Formula & Space group & System & Theory & Result \\
\hline
H2 Nb1 Sc1 & Pmmm & - & PBE & lattice constant a 3.069 Å; lattice constant b 3.089 Å; lattice constant c 4.916 Å; density 4.985 g/cm³; mean distance to the nearest neighbour 1.949 Å; shortest distance from Sc to its first shell of neighbours 2.013 Å \\
antimony selenide & - & free-standing 2D crystal, uniaxial strain of +2% parallel to the shortest primitive vector & PBEsol & lattice constant a 4.050 Å; lattice constant b 9.828 Å; mean distance to the nearest neighbour 2.701 Å; height between the outermost atoms 6.020 Å; shortest distance from Sb to its first shell of neighbours 2.618 Å; longest distance from Sb to its first shell of neighbours 2.987 Å \\
Hf2 La1 Na1 O6 & P4/mmm & under 9 GPa & PBE & lattice constant a 4.030 Å; lattice constant c 8.214 Å; density 7.654 g/cm³; mean distance to the nearest neighbour 2.183 Å \\
Al1 B3 N3 P1 & P3m1 & - & PBE+D3(BJ) & lattice constant a 2.568 Å; lattice constant c 11.56 Å; density 3.329 g/cm³; mean distance to the nearest neighbour 1.675 Å \\
Re1 S1 Se1 & P$\bar{6}$m2 & - & PBE+D3(BJ) & lattice constant a 3.176 Å; lattice constant c 12.32 Å; density 9.169 g/cm³; mean distance to the nearest neighbour 2.466 Å \\
Ce1 N1 O4 & Cmcm & uniaxially strained by +1.5% along [100] & PBE & lattice constant a 5.365 Å; lattice constant b 9.091 Å; lattice constant c 8.443 Å; density 3.518 g/cm³; mean distance to the nearest neighbour 1.567 Å; shortest distance from N to its first shell of neighbours 1.293 Å \\
NbMoCu3Al3 & Pm & - & PBE & lattice constant a 7.688 Å; lattice constant b 3.866 Å; lattice constant c 7.831 Å; density 6.570 g/cm³; mean distance to the nearest neighbour 2.645 Å; β of the conventional cell 90.38 ° \\
Cr6 Fe1 Mo6 & R$\bar{3}$m & - & PBE & lattice constant a 4.783 Å; lattice constant c 26.58 Å \\